Computed values

[r2SCAN] oxygen vacancy with an added fluorine atom near the interface of SiO₂ deposited on the polar faces of GaN, 1.4 Å deep in a-SiO₂ on N-face GaN (0001̄), interface 2 (remark: one site in one model; includes a wider rearrangement of the stack; not checked against measurements): passivation energy ΔE_pass w.r.t. molecular F₂ at E_F − E_VBM = E_g/2 in GaN (< 0 if exothermic) = -3.79 eV, ΔE_pass for HF → 1/2 H₂ passivation (exothermic < 0), E_F at midgap of GaN = -0.97 eV
[r2SCAN] near-interface O vacancy plus F at the 4H-SiC(0001)/Al₂O₃ interface, depth 0.8 Å from interface 1 into amorphous Al₂O₃, 4H-SiC Si face (0001) (remark: one site in one model; includes a wider rearrangement of the stack; not checked against measurements): reaction energy of defect passivation against molecular F₂, with the Fermi level half the band gap above the 4H-SiC valence band edge (positive if endothermic, negative if exothermic) = -5.45 eV, passivation energy using HF, liberating 1/2 H₂, negative when exothermic, with E_F at gap centre of 4H-SiC = -2.63 eV
[r2SCAN] nitrogen vacancy with an added fluorine atom near the interface of Si₃N₄ deposited on the polar faces of GaN, Ga-face GaN(0001)/Si₃N₄, interface no. 1, 1.4 Å on the GaN side (remark: one site in one model; not checked against measurements): passivation energy ΔE_pass w.r.t. molecular F₂ at E_F − E_VBM = E_g/2 in GaN (< 0 if exothermic) = -4.23 eV, ΔE_pass for HF → 1/2 H₂ passivation (exothermic < 0), E_F at midgap of GaN = -1.42 eV
[HISS] an O vacancy with added 2 F near the interface of amorphous Al2O3 on amorphous SiO2, 1.7 Å into the amorphous SiO2 from interface 1 (remark: one site in one model; includes a wider rearrangement of the stack; not checked against measurements): defect passivation energy, F₂ molecule reference, mid-gap Fermi level of amorphous Al₂O₃ (negative = energy released) = -9.47 eV, passivation reaction energy (negative if exothermic) from 2 HF, releasing H₂, Fermi level at mid-gap of amorphous Al₂O₃ = -3.39 eV
[HISS] a Si dangling bond (backed by three O) with added F near the interface of nitrided SiO2 on Si0.75Ge0.25(110) strained to Si, 6.1 Å into the amorphous SiO2 from interface 1 (remark: one site in one model; the site was built around H, so may be tight; a lower structure may be missing; not checked against measurements): passivation energy ΔE_pass w.r.t. molecular F₂ at E_F − E_VBM = E_g/2 in Si₀.₇₅Ge₀.₂₅ (< 0 if exothermic) = -6.43 eV, ΔE_pass for HF → 1/2 H₂ passivation (exothermic < 0), E_F at midgap of Si₀.₇₅Ge₀.₂₅ = -3.39 eV
[HSE06] an N vacancy with added F near the interface of Si3N4 on the polar faces of Al0.25Ga0.75N, 1.4 Å into the Al0.25Ga0.75N from interface 1, the metal face, (0001), of Al0.25Ga0.75N against Si3N4 (remark: one site in one model; not checked against measurements): passivation energy ΔE_pass w.r.t. molecular F₂ at E_F − E_VBM = E_g/2 in Al₀.₂₅Ga₀.₇₅N (< 0 if exothermic) = -4.09 eV, ΔE_pass for HF → 1/2 H₂ passivation (exothermic < 0), E_F at midgap of Al₀.₂₅Ga₀.₇₅N = -1.19 eV
[HISS] Al on In's site with added F near the interface of amorphous HfO2 on amorphous In2O3, 6.7 Å into the amorphous In2O3 from interface 1 (remark: one site in one model; includes a wider rearrangement of the stack; not checked against measurements): defect passivation energy, F₂ molecule reference, mid-gap Fermi level of amorphous In₂O₃ (negative = energy released) = -3.13 eV, E_reaction (passivation by HF, −1/2 H₂) at E_F = E_midgap of a-In₂O₃, negative for exothermic = -0.09 eV
[r2SCAN] V_O–F complex near the interface of Al₂O₃ with As-terminated In₀.₅Ga₀.₅As(001), 5.2 Å deep in a-Al₂O₃ from interface 1 (top As-terminated (001) surface of In₀.₅Ga₀.₅As) (remark: one site in one model; a lower structure may be missing; not checked against measurements): passivation energy ΔE_pass w.r.t. molecular F₂ at E_F − E_VBM = E_g/2 in In₀.₅Ga₀.₅As (< 0 if exothermic) = -5.53 eV, ΔE_pass for HF → 1/2 H₂ passivation (exothermic < 0), E_F at midgap of In₀.₅Ga₀.₅As = -2.71 eV
[HSE06] an In dangling bond (backed by two P and one O) with added F near the interface of Al2O3 on In-terminated InP(001), 0.4 Å into the InP from interface 1, the upper cation-terminated (001) face of InP against Al2O3 (remark: one site in one model; includes a wider rearrangement of the stack; the site was built around H, so may be tight; a lower structure may be missing; the passivant also bonds to other atoms; not checked against measurements): passivation energy ΔE_pass w.r.t. molecular F₂ at E_F − E_VBM = E_g/2 in InP (< 0 if exothermic) = -3.64 eV, ΔE_pass for HF → 1/2 H₂ passivation (exothermic < 0), E_F at midgap of InP = -0.73 eV
[r2SCAN] an O vacancy with added F near the interface of amorphous SiO2 on amorphous InGaZnO4, 0.1 Å into the amorphous SiO2 from interface 2 (remark: one site in one model; a nearby site is lower; a lower state of another sort isn't counted; not checked against measurements): defect passivation energy, F₂ molecule reference, mid-gap Fermi level of amorphous InGaZnO₄ (negative = energy released) = -5.34 eV, E_reaction (passivation by HF, −1/2 H₂) at E_F = E_midgap of a-InGaZnO₄, negative for exothermic = -2.53 eV